Simulation summary

With r2SCAN, we obtain for YMg2Zn4 in Immm a second-order elastic constant C11 of 67.1 GPa, a second-order elastic constant C12 of 44.3 GPa, a second-order elastic constant C13 of 43.0 GPa, a second-order elastic constant C22 of 142 GPa, a second-order elastic constant C23 of 24.7 GPa and a second-order elastic constant C33 of 141 GPa.
Calculations on Ni3PtZn4 in Pmmm with r2SCAN yield a second-order elastic constant C44 of 85.7 GPa, a second-order elastic constant C55 of 108 GPa and a second-order elastic constant C66 of 111 GPa.
Calculations on LaRh3B2 in P6/mmm with r2SCAN yield a second-order elastic constant C11 of 376 GPa, a second-order elastic constant C12 of 107 GPa, a second-order elastic constant C13 of 170 GPa, a second-order elastic constant C33 of 257 GPa and a second-order elastic constant C44 of 94.7 GPa.
With r2SCAN, we obtain for MnTi4S8 in C2/m a second-order elastic constant C11 of 72.7 GPa, a second-order elastic constant C12 of 22.5 GPa, a second-order elastic constant C13 of 34.0 GPa, a second-order elastic constant C22 of 150 GPa, a second-order elastic constant C23 of 28.6 GPa and a second-order elastic constant C33 of 127 GPa.
With r2SCAN+rVV10, we obtain for C9H11FN2O3 in P-1 a second-order elastic constant C44 of 6.3 GPa, a second-order elastic constant C55 of 8.8 GPa, a second-order elastic constant C66 of 6.9 GPa, a second-order elastic constant C14 of -3.0 GPa, a second-order elastic constant C15 of 6.0 GPa and a second-order elastic constant C16 of -6.2 GPa.
Calculations on NaPtAlO4 in Imma with r2SCAN yield a second-order elastic constant C44 of 86.1 GPa, a second-order elastic constant C55 of 80.5 GPa and a second-order elastic constant C66 of 35.9 GPa.
With r2SCAN+rVV10, we obtain for Ge3AsP2 in C2/m a second-order elastic constant C46 of 15.6 GPa.
Calculations on La3Ni in Pnma with r2SCAN yield a second-order elastic constant C11 of 53.3 GPa, a second-order elastic constant C12 of 5.1 GPa, a second-order elastic constant C13 of 22.0 GPa, a second-order elastic constant C22 of 34.9 GPa, a second-order elastic constant C23 of 20.8 GPa and a second-order elastic constant C33 of 47.6 GPa.